Computed values

## ω-columbium (space group P6/mmm)
GFN1-xTB (tight binding) results
remark: without LO-TO splitting
maximum zone-center phonon frequency (no LO-TO splitting): 142 cm⁻¹

## rhombohedral ordered Ca2AsBr0.5I0.5 (space group R-3m)
r²SCAN0 results
computed energy gap: 3.1 eV